We ran r²SCAN+U shifted to the HSE06 gap on the silver nickel fluoride Ag2NiF4 [Pbam] and found that its photon energy at which the direct absorption coefficient reaches 1 μm⁻¹ is 3.67 eV, its calculated offset of the absorption onset above the band gap is 0.98 eV, its photon energy at which the direct absorption coefficient reaches 10 μm⁻¹ is 4.69 eV, its linear absorption coefficient (direct transitions, 589 nm) is 0.00 per μm and its theoretical maximum power conversion efficiency of a 0.5 μm thick solar cell from direct absorption is 0.8 %. We ran r²SCAN on intermetallic Sr2Ca3Au2 [C2/m] and found that its elastic stiffness C44 is 17.2 GPa, its elastic stiffness C55 is 8.3 GPa, its elastic stiffness C66 is 12.7 GPa, its elastic stiffness C15 is 2.2 GPa, its elastic stiffness C25 is -1.5 GPa and its elastic stiffness C35 is 4.9 GPa. When Zr3Mn2Ni [P4/mmm] is calculated with r²SCAN, the principal EFG component V_zz at the Mn site is -1.50 ×10²¹ V/m², the EFG asymmetry parameter η at the Mn site is 0.00, the Mn NQCC (absolute value) is 12.0 MHz, the max. NQR freq. (Mn) is 3.60 MHz, the principal EFG component V_zz at the Ni site is -2.27 ×10²¹ V/m² and the EFG asymmetry parameter η at the Ni site is 0.00. We ran r²SCAN+rVV10 on C15H16N4O2 [P-1] and found that its ΔH_f is -0.17 eV atom⁻¹. We ran r²SCAN on La2RhGa5 [Cmcm] and found that its V/N is 20.9 Å3/atom. When VSnSb [Fddd] is calculated with r²SCAN, the average V Bader charge is 0.72 e, the average Sn Bader charge is -0.24 e and the average Sb Bader charge is -0.48 e. We ran r²SCAN shifted to the HSE06 gap on Rb3PaGe2O8 [P-3m1] and found that its ordinary refractive index at 589 nm is 1.73 and its refractive index n_c at 589 nm is 1.75. When Ca2ZnSi2O7 [P-421m] is calculated with r²SCAN, the m_e* (∥ ab) is 0.46 m_e and the c-axis electron effective mass is 0.55 m_e. We ran r²SCAN on the gallium hafnium sulfide GaHf5S8 [C2/m] and found that its bare Drude plasma energy is 2.31 eV, its smallest principal Drude plasma energy ħω_p is 1.31 eV, its first (lowest) plasmon energy is 20.20 eV, its solar absorptance of an opaque sample is 61 %, its daylight transmission at 10 nm thickness is 64 % and its spectral width of the hyperbolic regime is 0.00 eV. We ran r²SCAN on the scandium magnesium indium carbide Sc2MgInC [P4/mmm] and found that its V/N is 18.3 Å3/atom. We ran r²SCAN on intermetallic BaSr2Ag4 [Immm] and found that its elastic stiffness C44 is 18.1 GPa, its elastic stiffness C55 is 15.0 GPa and its elastic stiffness C66 is 19.2 GPa. When Nb2CrRh9 [P4/mmm] is calculated with r²SCAN, the average Nb Bader charge is 1.50 e, the average Cr Bader charge is 1.02 e and the average Rh Bader charge is -0.45 e. We ran r²SCAN on intermetallic RhPd12Pt3 [P4/mmm] and found that its shortest Pd–Pd bond length is 2.74 angstrom, its closest Rh–Pd contact distance is 2.74 angstrom and its closest Pd–Pt contact distance is 2.76 angstrom. When the sodium gallium sulfide Na4Ga2S5 [P21/c] is calculated with HSE, the calculated energy gap is 3.68 eV. We ran r²SCAN on Ag6W3O8(TeO3)4 [C2/c] and found that its n(Ag 4d) per atom summed over filled states is 9.9, its mean energy of the filled silver 4d states measured from the valence band edge is -1.56 eV, its n(W 5d) per atom summed over filled states is 3.1, its mean energy of the filled tungsten 5d states measured from the valence band edge is -4.92 eV, its n(Te 5s) per atom summed over filled states is 1.4 and its mean energy of the filled tellurium 5s states measured from the valence band edge is -8.65 eV. We ran r²SCAN+rVV10 on the thallium protactinium sulfide TlPa2S5 [I4/mcm] and found that its total magnetic moment per atom is 0.12 μ_B/atom.